Computed values

MgPd4Cu [C2/m] by DFT-r2SCAN → stiffness coefficient c11 185 GPa, stiffness coefficient c12 141 GPa, stiffness coefficient c13 126 GPa, stiffness coefficient c22 210 GPa, stiffness coefficient c23 93.2 GPa, stiffness coefficient c33 231 GPa
InAsSe3 [C2/m] by r2SCAN+rVV10 → stiffness coefficient c11 18.2 GPa, stiffness coefficient c12 8.4 GPa, stiffness coefficient c13 17.0 GPa, stiffness coefficient c22 108 GPa, stiffness coefficient c23 9.7 GPa, stiffness coefficient c33 19.7 GPa